Calculated properties

crystal & symmetry & case & functional & remark & result \\
\hline
BSe & R-3m & - & r2SCAN+D4 & - & calculated E$_g$ 2.12 eV \\
ZrGe$_2$O$_6$ & #15 & - & DFT (r2SCAN) & - & formation enthalpy -2.39 eV per atom \\
Mo$_2$SeS$_3$ & #156 & - & r2SCAN+rVV10 & - & atomic volume 18.7 Å3/atom \\
Cu$_2$BeSnS$_4$ & #121 & - & DD-RSH-CAM with spin-orbit coupling & - & calculated E$_g$^dir − E$_g$ (DD-RSH-CAM) 0.00 eV \\
LaAg$_2$Bi$_2$ & #63 & neutral lanthanum vacancy & DFT (r2SCAN) & - & change in total cell magnetization due to one vacancy 0.00 μB \\
YTa$_3$N$_6$ & #11 & interstitial silver & the study of a defect (r2SCAN, against HSE06's band edges) & - & defect formation energy (DFE) with E$_F$ at the center of the band gap, under defect-favoring growth conditions 5.04 eV; interstitial formation energy at mid-gap (elemental reference) 5.04 eV \\
Zr$_6$ON$_5$ & #12 & - & DFT (r2SCAN) & - & shear modulus 138 GPa; Young's modulus 349 GPa \\
Ba$_5$In$_4$Te$_4$S$_7$ & #44 & - & DFT (r2SCAN) & - & formation enthalpy -1.57 eV per atom \\
Ca7In3O2 & Cmmm & - & DFT (r2SCAN) & the magnetic order is undecided & largest atom-resolved magnetic moment 0.08 μB; volume magnetization μ$_{0M}$ 0.01 T; magnitude of the spin polarisation P at the Fermi energy 10 % \\
Mn$_2$Co$_2$GaGe(011) surface & #26 & - & RPBE & - & DFT (RPBE) adsorption energy for O* -0.246 eV \\
MgPt$_3$ & #221 & - & DFT (r2SCAN) & - & shear modulus 85 GPa; Young's modulus 224 GPa \\
V3B4 & Immm & - & DFT (r2SCAN) & - & Wulff-shape surface energy Σγ_hkl A$_{hkl}$/ΣA_hkl 3.22 J/m2; equilibrium morphology flatness 1.055; elongation of the Wulff polyhedron 1.07; sphericity of the equilibrium crystal shape 0.91; formation energy of a 5 nm nanoparticle -0.653 eV per atom \\
V$_2$Ru$_3$Si & #164 & neutral vanadium vacancy, V-rich & DFT (r2SCAN) & - & formation enthalpy 0.47 eV \\
Mg$_3$NiO$_4$ & #221 & - & HSE06, on the structure from r2SCAN+U & - & ion-clamped dielectric constant from the HSE06 hybrid functional 3.54 \\
CuAlSeS & #24 & - & DD-r2SCANH with spin-orbit coupling & - & calculated E$_g$ 2.96 eV \\
AuCd$_7$Sb$_{16}$(121) surface & #23 & - & r2SCAN+rVV10 & - & surface formation energy 0.47 J/m2 \\
LuY$_2$O$_2$Se$_2$Br & #107 & - & DFT (r2SCAN) & - & volumetric mass density 6.10 g/cm^3; decomposition energy (negative if stable) 59 meV/atom; cohesive energy 5.97 eV per atom \\
rutile SnO$_2$ & #136 & face: (3 0 1) & r2SCAN+rVV10 & - & Wulff-shape surface energy Σγ_hkl A$_{hkl}$/ΣA_hkl 1.79 J/m2; largest {hkl} Wulff area fraction 32 %; equilibrium morphology flatness 1; elongation of the Wulff polyhedron 1.25; sphericity of the equilibrium crystal shape 0.944; formation energy of a 5 nm nanoparticle -1.783 eV per atom \\
Rb$_2$Cu$_2$ZrS$_4$ & #132 & - & DD-r2SCANH with spin-orbit coupling & - & calculated E$_g$ 3.75 eV \\
Rb2Fe2TiMo6O24 & P-1 & - & r2SCAN+U & - & magnetic moment per atom 0.00 Bohr magnetons per atom \\
Mg$_2$AgAl(111) surface & #225 & - & DFT (r2SCAN) & - & surface formation energy 0.80 J/m2 \\
Y$_2$O$_2$Te & #139 & - & hybrid DFT (HSE06) & - & calculated E$_g$ 1.67 eV \\
monoclinic Sr$_2$SiO$_4$ & - & - & a fit to the RPA's screening (on r2SCAN's bands) & - & screening parameter μ 1.42 Å⁻¹ \\
Ca$_2$GeO$_4$ & #62 & - & DFT (r2SCAN) & - & formation enthalpy -2.80 eV per atom \\